Calculated properties

formula & symmetry & functional & result \\
\hline
intermetallic NiAl$_5$ & I4/mcm & DFT (r2SCAN) & theoretical density 3.46 g/cm³; decomposition energy ΔE$_d$ (compound minus competing phases) 26 meV per atom; crystal binding energy relative to isolated atoms 4.02 eV per atom; Fermi-level density of states 0.23 per eV per atom \\
Pb3Bi2Te6 & R-3m & r2SCAN+rVV10 & theoretical density 7.89 g/cm³; decomposition energy ΔE$_d$ (compound minus competing phases) 4 meV per atom; crystal binding energy relative to isolated atoms 3.06 eV per atom \\
GeSi$_3$ & P-4m2 & DFT (r2SCAN) & theoretical density 3.14 g/cm³; decomposition energy ΔE$_d$ (compound minus competing phases) 8 meV per atom; crystal binding energy relative to isolated atoms 4.46 eV per atom \\
intermetallic TmFeAl & Amm2 & DFT (r2SCAN) & theoretical density 7.86 g/cm³; decomposition energy ΔE$_d$ (compound minus competing phases) 12 meV per atom; Fermi-level density of states 0.56 per eV per atom \\
CdHg$_2$TeSe$_2$ & Imm2 & r2SCAN+rVV10 & theoretical density 7.20 g/cm³; decomposition energy ΔE$_d$ (compound minus competing phases) 42 meV per atom; crystal binding energy relative to isolated atoms 2.13 eV per atom \\
Ba2CrNbO6 & P63/mmc & DFT (r2SCAN) & theoretical density 6.37 g/cm³; decomposition energy ΔE$_d$ (compound minus competing phases) -64 meV per atom; crystal binding energy relative to isolated atoms 6.16 eV per atom \\
Sr$_2$SeS & R-3m & DFT (r2SCAN) & theoretical density 4.07 g/cm³; decomposition energy ΔE$_d$ (compound minus competing phases) 6 meV per atom; crystal binding energy relative to isolated atoms 4.68 eV per atom \\
intermetallic CaPtCd & Pnma & r2SCAN+rVV10 & theoretical density 8.86 g/cm³; decomposition energy ΔE$_d$ (compound minus competing phases) -20 meV per atom; crystal binding energy relative to isolated atoms 3.99 eV per atom; Fermi-level density of states 0.34 per eV per atom \\